Simulation summary

Formula; Space group; Case; Method; Remark; Result
RuCuZn2; -; (110)-oriented slab, ≈8 Å thick, Cu → Ag substitution at the outermost Cu sites; MGGAC; -; N(E) within ~0.2 eV of EF 0.455 states/eV per atom
La4AgGa; P4/mcc; neutral La vacancy, 24-atom cell, from the pure elements; OFR2; doubtful: it includes the strain energy of another functional's geometry; formation enthalpy 1.72 eV